Calculated properties

* Sr3MoO6 (space group R-3): HSE06 atomic volume 15.8 Å^3/atom